compound	case	theory	remark	base-10 logarithm of the binding constant K at 25 °C
reaction [Ru(H$_2$O)$_6$]³⁺ + C$_3$H$_2$O$_4$²⁻ ⇌ [Ru(C$_3$H$_2$O$_4$)(H$_2$O)$_4$]⁺ + 2 H$_2$O in aqueous solution	ligand, in any protonation state: malonate	LC-ωPBE-D3(BJ)/SMD//B3LYP-D4 with no outer waters	the same calculation in ωB97M-V/SMD missed its lab check; the method's mean absolute error on like measurements is 8.8 log units	27.1